We ran r²SCAN on YZr2Rh4Zn (R-3m) and found that its calculated band gap Eg is 0.00 eV.
When VMoCr₂N₄ (P6̄m2, #187) (-0.75% (0001) biaxial strain) is calculated with r²SCAN, the a is 2.743 Å, the c is 10.54 Å, the theoretical density is 7.420 g/cm³, the average nearest-neighbor distance is 2.048 Å, the distance from molybdenum to the closest atom in its first coordination shell is 2.117 Å and the longest Mo–X distance (X = first-shell neighbor) is 2.117 Å.
We ran PET-MAD-S 1.6 (machine-learned potential) on InLaMg₂Si (I4mm, #107) and found that its elastic modulus C44 is 40.60 GPa, its νH is 0.245, its polycrystalline longitudinal elastic wave velocity vl is 4.901 km s⁻¹, its transverse elastic wave velocity in the polycrystal is 2.849 km s⁻¹ and its Debye temperature from elastic wave velocities is 327.9 K.
When CH₃Cl₃Sn (Pnma, #62) is calculated with LDA, the calculated band gap Eg is 3.60 eV.